Calculated properties

Calculations on interstitial Li in rutile GeO2 (P42/mnm) (with the pure elements as reservoirs) with HSE06 (remark: a lower state may be missing; not checked against measurements) yield an E_form (E_F at midgap) of -1.76 eV, an energetically most favorable charge state, Fermi level halfway between VBM and CBM of 1 e and a defect formation energy of the +1 charge state for E_F at the valence band edge of -3.66 eV.

With r²SCAN+rVV10 with HSE06 band edges, we obtain for an oxygen interstitial (O_i) in 2H-tungsten diselenide (Δμ_i = 0 for all elements, relative to the elemental phases) (remark: a lower state may be missing; not checked against measurements) an E_form (E_F at midgap) of -0.35 eV and an energetically most favorable charge state, Fermi level halfway between VBM and CBM of 0.00 e.

With rev-vdW-DF2 with HSE06 band edges, we obtain for lanthanum substituting for zinc (La_Zn) in inverse spinel zinc orthostannate (P4122) (Wyckoff 4c, CN = 4 (O), d_avg = 1.99 Å, μ_i = μ_i(elemental phase)) (remark: not converged with the cell's size; not checked against measurements) an E_form (E_F at midgap) of -4.57 eV and an energetically most favorable charge state, Fermi level halfway between VBM and CBM of 1 e.

Calculations on Cu on Si's site in diamond cubic Si (Fd-3m) (with the pure elements as reservoirs) with r²SCAN with HSE06 band edges (remark: not checked against measurements) yield an E_form (E_F at midgap) of 2.43 eV and an energetically most favorable charge state, Fermi level halfway between VBM and CBM of -1 e.

With HSE06, we obtain for niobium substituting for silicon (Nb_Si) in zinc-blende GeSi (F-43m) (Δμ_i = 0 for all elements, relative to the elemental phases) (remark: a hybrid suits this metal reservoir poorly; not checked against measurements) an E_form (E_F at midgap) of 2.91 eV, an energetically most favorable charge state, Fermi level halfway between VBM and CBM of -1 e, a defect formation energy of the +1 charge state for E_F at the valence band edge of 2.92 eV, a defect formation energy of the 0 charge state for E_F at the valence band edge of 2.96 eV and a defect formation energy of the -1 charge state for E_F at the valence band edge of 3.46 eV.

Calculations on interstitial Al in As2Se3 (C2/m) (with the pure elements as reservoirs) with rev-vdW-DF2 with HSE06 band edges (remark: a lower state may be missing; not checked against measurements) yield an E_form (E_F at midgap) of -0.85 eV and an energetically most favorable charge state, Fermi level halfway between VBM and CBM of 1 e.

With rev-vdW-DF2 with HSE06 band edges, we obtain for gallium substituting for boron (Ga_B) in Al7BN8 (Cm) (chemically ordered alloy, elemental reservoirs (Δμ_i = 0 for all species)) (remark: not converged with the cell's size; not checked against measurements) an E_form (E_F at midgap) of -0.49 eV and an energetically most favorable charge state, Fermi level halfway between VBM and CBM of 0.00 e.

With rev-vdW-DF2 with HSE06 band edges, we obtain for Ge on In's site in bixbyite In2O3 (Ia-3) (on the 8a site with 6 O neighbours at a mean 2.18 Å, with the pure elements as reservoirs) (remark: not checked against measurements) an E_form (E_F at midgap) of -1.12 eV and an energetically most favorable charge state, Fermi level halfway between VBM and CBM of 1 e.